Computed values

Ti2WP2 (P4/mbm, no. 127) | GGA-PBEsol | mass density 8.240 g/cc | average nearest-neighbour interatomic distance 2.469 Å | a-axis lattice constant 6.363 Å | lattice parameter c 3.399 Å | avg. 1NN shell distance (P site) 2.462 Å
Nb6MoCu5 (Immm, no. 71) | r²SCAN | mass density 8.763 g/cc | average nearest-neighbour interatomic distance 2.690 Å | a-axis lattice constant 4.445 Å | b-axis lattice constant 6.198 Å | lattice parameter c 13.36 Å | mean distance d_avg of the 8 nearest atoms from the Cu site 2.708 Å
Ni2GaSnAl (Cm) | r²SCAN | mass density 7.440 g/cc | average nearest-neighbour interatomic distance 2.448 Å
C12H12Br2Cl2AuN2 (P-1, no. 2) | r²SCAN+D3(BJ) | mass density 2.678 g/cc | average nearest-neighbour interatomic distance 1.311 Å | a-axis lattice constant 6.334 Å | b-axis lattice constant 7.163 Å | lattice parameter c 9.605 Å | mean distance d_avg of the 2 nearest atoms from the Au site 2.117 Å
PbVS3 (Cmc21, no. 36), ferromagnetic (100) sheets with alternating magnetization | GGA-PBEsol | mass density 5.261 g/cc | average nearest-neighbour interatomic distance 2.350 Å
Ni5Al7 (Amm2, no. 38) | GGA-PBEsol | mass density 5.216 g/cc | average nearest-neighbour interatomic distance 2.438 Å | a-axis lattice constant 3.565 Å | b-axis lattice constant 5.488 Å | lattice parameter c 15.70 Å | mean distance d_avg of the 12 nearest atoms from the Ni site 2.604 Å
Hf4TiC5 (R-3m, no. 166) | r²SCAN | mass density 11.34 g/cc | average nearest-neighbour interatomic distance 2.285 Å | a-axis lattice constant 3.245 Å | lattice parameter c 39.62 Å | mean distance d_avg of the 6 nearest atoms from the Hf site 2.306 Å
La2AsBi (Imma, no. 74) | r²SCAN | mass density 7.019 g/cc | average nearest-neighbour interatomic distance 3.175 Å | a-axis lattice constant 9.078 Å | b-axis lattice constant 12.86 Å | lattice parameter c 9.108 Å
Co4IrNiAl6 (P4mm, no. 99) | r²SCAN (remark: doubtful) | mass density 7.586 g/cc | average nearest-neighbour interatomic distance 2.472 Å | a-axis lattice constant 2.883 Å | lattice parameter c 17.08 Å | avg. 1NN shell distance (Co site) 2.574 Å
TaNb2MoC4 (P1, no. 1), P1-type ordering | r²SCAN | mass density 9.613 g/cc | average nearest-neighbour interatomic distance 2.176 Å | a-axis lattice constant 5.436 Å | b-axis lattice constant 6.283 Å | lattice parameter c 6.310 Å
MgZnTiO4 (Cm, no. 8) | r²SCAN | mass density 4.095 g/cc | average nearest-neighbour interatomic distance 1.926 Å | a-axis lattice constant 11.06 Å | b-axis lattice constant 3.119 Å | lattice parameter c 4.985 Å | angle β between the conventional lattice vectors a and c 108.1 °
Sn3MoSe2Te6 (P3m1, no. 156) | r²SCAN+rVV10 | mass density 6.732 g/cc | average nearest-neighbour interatomic distance 2.887 Å | a-axis lattice constant 3.880 Å | lattice parameter c 26.03 Å | mean distance d_avg of the 6 nearest atoms from the Sn site 2.968 Å
Hf3TiIr6 (Amm2, no. 38) | r²SCAN | mass density 17.52 g/cc | average nearest-neighbour interatomic distance 2.667 Å | a-axis lattice constant 4.636 Å | b-axis lattice constant 4.640 Å | lattice parameter c 15.30 Å | mean distance d_avg of the 10 nearest atoms from the Ir site 2.845 Å
Mg2NiAu3Zn10 (Cm, no. 8) | r²SCAN | mass density 9.075 g/cc | average nearest-neighbour interatomic distance 2.583 Å | a-axis lattice constant 10.26 Å | b-axis lattice constant 8.470 Å | lattice parameter c 5.944 Å | angle β between the conventional lattice vectors a and c 106.7 °
Nb4W2CoPt (R-3m) | r²SCAN | mass density 12.61 g/cc | average nearest-neighbour interatomic distance 2.723 Å | a-axis lattice constant 4.525 Å | lattice parameter c 22.13 Å | mean distance d_avg of the 8 nearest atoms from the Pt site 2.802 Å
VMnFeGa (P42/mmc) | GGA-PBEsol | mass density 8.368 g/cc | average nearest-neighbour interatomic distance 2.462 Å
RaAgSCl (P4/nmm, no. 129) | r²SCAN | mass density 6.216 g/cc | average nearest-neighbour interatomic distance 2.920 Å | a-axis lattice constant 4.666 Å | lattice parameter c 9.849 Å | mean distance d_avg of the 8 nearest atoms from the Cl site 3.214 Å
SrCuZnAs2 (C2, no. 5) | r²SCAN | mass density 5.931 g/cc | average nearest-neighbour interatomic distance 2.642 Å | a-axis lattice constant 5.720 Å | b-axis lattice constant 17.09 Å | lattice parameter c 6.910 Å | angle β between the conventional lattice vectors a and c 114.3 °
Al3NbO7 (Pnma) | HSE | mass density 3.365 g/cc | average nearest-neighbour interatomic distance 1.742 Å | a-axis lattice constant 7.448 Å | b-axis lattice constant 9.684 Å | lattice parameter c 7.823 Å | avg. 1NN shell distance (Al site) 2.269 Å
CsGaBr6 (P1) | r²SCAN | mass density 3.529 g/cc | average nearest-neighbour interatomic distance 2.531 Å | a-axis lattice constant 6.706 Å | b-axis lattice constant 6.903 Å | lattice parameter c 7.684 Å | mean distance d_avg of the 10 nearest atoms from the Cs site 3.889 Å
Fe4Co3Pt2 (Imm2, no. 44) | GGA-PBEsol | mass density 12.11 g/cc | average nearest-neighbour interatomic distance 2.503 Å | a-axis lattice constant 3.618 Å | b-axis lattice constant 7.750 Å | lattice parameter c 7.734 Å | mean distance d_avg of the 12 nearest atoms from the Co site 2.554 Å
TaTi2 (Cmmm, no. 65) | r²SCAN | mass density 8.807 g/cc | average nearest-neighbour interatomic distance 2.807 Å | a-axis lattice constant 4.586 Å | b-axis lattice constant 13.63 Å | lattice parameter c 3.339 Å | mean distance d_avg of the 8 nearest atoms from the Ti site 2.832 Å
WTaMoNi5 (Cm, no. 8) | GGA-PBEsol | mass density 12.55 g/cc | average nearest-neighbour interatomic distance 2.492 Å | a-axis lattice constant 8.410 Å | b-axis lattice constant 5.177 Å | lattice parameter c 6.156 Å | angle β between the conventional lattice vectors a and c 131.9 °
LaCu2Ga (P63/mmc, no. 194) | r²SCAN | mass density 7.150 g/cc | average nearest-neighbour interatomic distance 2.613 Å | a-axis lattice constant 4.228 Å | lattice parameter c 10.07 Å | mean distance d_avg of the 11 nearest atoms from the Cu site 2.904 Å